Computed values

Within DFT-PBE, LiBaScTeO6 (F-43m, No. 216) (remark: without LO-TO splitting) is found to have a highest Γ-point phonon frequency of 725 cm^-1.
ScLuO3 (P3m1) was studied in SevenNet-0 (machine-learned potential) (remark: without LO-TO splitting), where its highest Γ-point phonon frequency equals 550 cm^-1.